| crystal | space group | theory | G-modulus [GPa] | modulus of elasticity [GPa] | Poisson ratio | crystallographic density Dx [g cm⁻³] | incompressibility K [GPa] | universal anisotropy |
|---|---|---|---|---|---|---|---|---|
| tetragonal CuSr₂O₂Cl₂ | #139 | r2SCAN | 39.0 | 96.5 | 0.24 | 4.58 | 52.0 | 1.2 |
| monoclinic potassium manganese fluoride (K₃MnF₆) | #14 | r2SCAN+U | 9.3 | 25.8 | 0.39 | 2.88 | 39.5 | 5.0 |
| triclinic nickel cobalt oxide (NiCoO₃) | #2 | r2SCAN+U | 109 | 278 | 0.28 | 6.02 | 206 | 0.05 |
| cubic lanthanum bismuth oxide (La₃BiO) | #221 | r2SCAN+rVV10 | 29.0 | 77.3 | 0.33 | 8.29 | 77.4 | 0.03 |
| Ca2Pd3GaSi4 | P-4m2 | r2SCAN | 36.8 | 99.1 | 0.35 | 5.51 | 107 | 0.23 |
| Rb2LiLa(BO3)2 | P21/c | r2SCAN | 25.3 | 66.2 | 0.31 | 4.00 | 56.9 | 0.28 |
| Sr2Ca3Ga2 | C2/m | r2SCAN | 12.7 | 32.0 | 0.26 | 2.89 | 22.5 | 1.2 |
| cubic intermetallic Ba₂Sr₆PdAu | #225 | r2SCAN | 10.8 | 27.3 | 0.26 | 3.84 | 18.8 | 0.09 |
| orthorhombic intermetallic TiRh₂ | #62 | r2SCAN | 81.7 | 219 | 0.34 | 9.86 | 231 | 0.11 |
| tetragonal intermetallic YPt₉Ga₂ | #123 | r2SCAN | 69.6 | 189 | 0.36 | 17.5 | 217 | 0.32 |
| monoclinic intermetallic Ba₅LaPd₄ | #12 | r2SCAN | 10.1 | 26.2 | 0.29 | 5.36 | 20.7 | 0.45 |
| orthorhombic zinc manganese oxide (Zn₃MnO₄) | #31 | r2SCAN+U | 36.3 | 100 | 0.38 | 5.35 | 142 | 0.06 |
| cubic intermetallic TiNiZnIn | #216 | r2SCAN | 41.7 | 113 | 0.36 | 7.93 | 134 | 2.5 |
| tetragonal hafnium platinum aluminum antimonide (Hf₂Pt₂AlSb) | #122 | r2SCAN | 71.0 | 184 | 0.30 | 12.1 | 151 | 0.12 |
| orthorhombic barium lanthanum manganese nitride (BaLa₂MnN₄) | #63 | r2SCAN | 46.3 | 120 | 0.30 | 6.16 | 99.3 | 0.41 |
| rhombohedral YSb₅O₁₂ | #166 | r2SCAN | 61.1 | 153 | 0.25 | 6.06 | 100 | 0.47 |